Calculated properties

Be-doped rock-salt ZnO (1 Be replacing Zn in 16 formula units), sp. gr. R3m, zero applied stress; r2SCAN+rVV10 (remark: not checked against measurements); Be-site ECoN: 3; largest Be displacement magnitude u_max from ideal positions: 0.74 Å; largest O displacement magnitude u_max from ideal positions: 0.19 Å